First-principles data

At the DFT (r2SCAN) level, S solute at the (11-23)[1-100] symmetrical tilt grain boundary in hcp Ru (one solute atom per 0.83 nm²) (remark: this method missed its lab check) shows a segregation energy from a substitutional site in bulk Ru (negative if bound) (most stable site) of -2.15 eV.